Calculated properties

[r2SCAN] HfTi2N2 (Immm), at 10 GPa: cell length a = 3.071 angstrom, lattice constant b = 4.061 angstrom, c = 9.444 angstrom, density ρ = 8.521 g/cm³, mean nearest-neighbour distance = 2.070 angstrom, shortest Ti nearest-neighbour distance = 2.039 angstrom